With r2SCAN, we obtain for the amorphous SiO2/HfO2 interface modified by an oxide layer of 75 at.% Sr and 25 at.% Ba on a cation basis (remark: a learned potential made the glass) a ΔV_T of -1.08 V, an added stack thickness Δt of 2.67 Å and a relative energy per cation (crystalline oxide = 0) of -1.17 eV.
Calculations on the amorphous SiO2/HfO2 interface modified by an oxide layer of 75 at.% Li and 25 at.% Ca on a cation basis with r2SCAN (remark: a learned potential made the glass) yield a ΔV_T of -0.872 V, an added stack thickness Δt of 1.22 Å and a relative energy per cation (crystalline oxide = 0) of -0.686 eV.
Calculations on the amorphous SiO2/HfO2 interface modified by an oxide layer of 75 at.% Ge and 25 at.% Ba on a cation basis with r2SCAN (remark: a learned potential made the glass) yield a ΔV_T of -0.513 V, an added stack thickness Δt of 2.77 Å and a relative energy per cation (crystalline oxide = 0) of -0.357 eV.